When a sheet of ZrOTe (space group P4/nmm) (2 layers) is calculated with HSE06+D3, the mean nearest-neighbour (NN) spacing is 2.466 Å, the thickness between the outermost atoms is 14.80 Å and the average interlayer spacing is 9.082 Å.